Computed values

Formula & Space group & Case & Method & Remark & Result & measured \\
\hline
tetragonal CsKSn$_{2}$I$_{6}$ & P4/mmm, No. 123 & superlattice with 2/2 periodicity & DFT-PBE & - & calculated band gap 0.5 eV & - \\
Sb$_{2}$SeTe$_{2}$ & - & ultrathin sheet, bilayer, one layer rotated by 180°, Se over deeper-lying Te & DFT (LDA) & doubtful & electron affinity 4.1 eV & - \\
Fe2Co2PdPtNi2 & R3m & 1 + 1 superlattice & DFT-PBEsol & - & net moment 1.4 μB/atom & - \\
Tl$_{2}$O & - & ultrathin sheet, 2L, θ = 180°, Tl aligned over a deeper Tl atom & DFT-r2SCAN & doubtful & spacing of the two layers' centres 6.610 Å & - \\
orthorhombic CrNi$_{3}$ & Pmmn, No. 59 & - & MACE-MPA-0 (machine-learned potential) & not the ground state & bulk modulus 201 GPa & - \\
anatase-type ZrO$_{2}$ & - & - & HSE06@PBE & - & calculated band gap 5.9 eV & ZrO2 (phase not stated): band gap 5.8 eV \\
Ti2Cr2CN3 & Cmm2 & 2 + 2 superlattice & DFT-PBEsol & - & mean distance from Cr to its 6 nearest neighbours 2.057 Å & - \\
orthorhombic K$_{2}$PtSeS & Pmmn, No. 59 & superlattice with 2/2 periodicity & DFT-PBE & - & volume 27 Å³/atom & - \\